Computed values

At the DFT (r2SCAN) level, a Ga atom (neighbours O at 1.81, 1.84, 1.85 and 1.89 Å; nearest metal Ga at 3.08 Å; 4.64 Å from the defect) at an O vacancy (charge +1; the missing O was bonded to 3 Ga; nearest metals Ga at 2.0 Å, Ga at 2.0 Å, Ga at 2.4 Å, In at 3.4 Å and Ga at 3.7 Å) in a-InGaO (In:Ga = 1:1) (remark: not checked against measurements; a learned potential made the glass; it may ionize in a larger cell; this method's Ga and In couplings were 30 to 70% too small in two measured radicals; the isotropic part lacks core polarization; this form is never the stable one in HSE06) shows an A_iso(⁶⁹Ga) of 133 MHz, a ⁶⁹Ga hyperfine tensor principal component with the smallest absolute value of 129 MHz, an intermediate-magnitude principal value of the ⁶⁹Ga hyperfine tensor of 130 MHz and a gallium-69 principal hyperfine parameter A of largest magnitude of 140 MHz.